1. thermal ALD of Mo on Mo(110) from Mo(acac)3, then B2H6, doses: 10 Pa for 2 s then 100 Pa for 10 s, with 5 s purges, acac: acetylacetonate: a mean-field microkinetic model on r2SCAN+rVV10//rev-vdW-DF2 (worse than guessing on published processes) (remark: this model missed its lab check; the precursor already loosens a ligand as it lands; the model has no sink for the precursor's carbon, so any that stays limits growth; no growth of Mo, with solid B favoured; that may be false, as this functional puts deposition too far uphill) net Mo growth per cycle (200 °C) 0.00 atoms/nm², net Mo growth per cycle (300 °C) 0.00 atoms/nm², net Mo growth per cycle (400 °C) 0.00 atoms/nm²
2. thermal ALD of MoSi$_{2}$ on Si-terminated tetragonal MoSi$_{2}$(112) using MoF$_{6}$ and then SiH$_{4}$, doses: 10 Pa for 2 s then 100 Pa for 10 s, with 5 s purges: a mean-field microkinetic model on optB88-vdW//rev-vdW-DF2 (worse than guessing on published processes) (remark: this model missed its lab check; some by-products' volatility is assumed; saturation is unsure, as dense layers rebuild the surface; self-limited growth; the amount may depend on the film's assumed reach) net Mo growth per cycle (400 °C) 4.6 atoms/nm², net Si growth per cycle (400 °C) 9.1 atoms/nm²